DFT results

At the r2SCAN level, an O atom (bonded to 2 Ga and 1 Zn; 3.70 Å from the defect) at interstitial H (charge -1; as H on metal; nearest metals Zn at 1.7 Å, In at 2.0 Å, Zn at 2.1 Å, Ga at 2.7 Å and Ga at 3.4 Å) in melt-quenched amorphous InGaZnO4 (quench rate 270 K/ps) (remark: not checked against measurements; a learned potential made the glass; usually not the lowest form at this charge; without the cell's charged background, about 0.2 eV higher per unit of positive charge; with the core hole its sign may differ) shows a ΔE_B(O 1s, initial state) with respect to the pristine-film O average of 0.20 eV and a ΔE_B(O 1s, initial state) with respect to the same site in the defect-free cell of 0.00 eV. According to r2SCAN, an O atom (bonded to 4 Zn; 3.77 Å from the defect) at an O vacancy holding two H (charge 0; as two H on metals; the missing O was bonded to 2 In and 2 Zn; nearest metals Zn at 1.9 Å, In at 2.1 Å, In at 2.2 Å, Zn at 3.0 Å and Zn at 3.3 Å) in amorphous InZnO_x (In/Zn = 1/2) (remark: not checked against measurements; a learned potential made the glass; with the core hole its sign may differ) has a ΔE_B(O 1s, initial state) with respect to the pristine-film O average of 0.45 eV and a ΔE_B(O 1s, initial state) with respect to the same site in the defect-free cell of 0.01 eV. At the r2SCAN level, an O atom (of a hydroxyl; neighbours In at 2.14 Å (which has 5 O), Zn at 2.46 Å (5 O), In at 2.48 Å (6 O), In at 2.52 Å (6 O); H at 1.012 Å; 1.01 Å from the defect) at interstitial H (charge -1; as a hydroxyl; nearest metals In at 2.6 Å, In at 2.7 Å, In at 2.8 Å, In at 2.9 Å and In at 2.9 Å) in amorphous InZnO_x (In/Zn = 5/1) (remark: not checked against measurements; a learned potential made the glass; it may ionize in a larger cell; metals trap two of the electrons, and in HSE06 such forms are almost never as stable as charge +1; includes a lasting rearrangement of the glass; without the cell's charged background, about 0.2 eV higher per unit of positive charge; with the core hole its sign may differ) shows a ΔE_B(O 1s, initial state) with respect to the pristine-film O average of 0.95 eV and a ΔE_B(O 1s, initial state) with respect to the same site in the defect-free cell of 0.76 eV. According to r2SCAN, an O atom (bonded to 1 In and 2 Ga; 3.39 Å from the defect) at an O vacancy (charge +2; the missing O was bonded to 2 In and 2 Ga; nearest metals Ga at 2.0 Å, In at 2.4 Å, In at 3.0 Å, Ga at 3.1 Å and In at 3.3 Å) in amorphous InGaO_x (In/Ga = 1/5) (remark: not checked against measurements; a learned potential made the glass; includes a lasting rearrangement of the glass; without the cell's charged background, about 0.2 eV higher per unit of positive charge; with the core hole its sign may differ) has a ΔE_B(O 1s, initial state) with respect to the pristine-film O average of 0.09 eV and a ΔE_B(O 1s, initial state) with respect to the same site in the defect-free cell of 0.39 eV.